Simulation summary

At the HSEsol level, inverse Heusler Mn2NiGa (F-43m) shows a cell volume per atom of 13.6 Å3/atom.